According to r2SCAN meta-GGA, CuHf$_3$Pd$_2$Zn$_3$ (No. 189) has a zz component of the Hf electric-field-gradient tensor in its principal axis system of 11.6 ×10²¹ V/m², an asymmetry parameter of the electric field gradient at Hf of 0.14, an unsigned quadrupole coupling constant (QCC) of Hf of 944 MHz, a maximum hafnium nuclear quadrupole resonance (NQR) frequency of 202 MHz, a zz component of the Pd electric-field-gradient tensor in its principal axis system of 13.4 ×10²¹ V/m² and an asymmetry parameter of the electric field gradient at Pd of 0.00.